r²SCAN gives TaSiAs (No. 129) an electron–phonon coupling constant times mean square phonon energy of 171.3 meV² and a logarithmic average phonon frequency ω$_{log}$ in r2SCAN of 18.9 meV.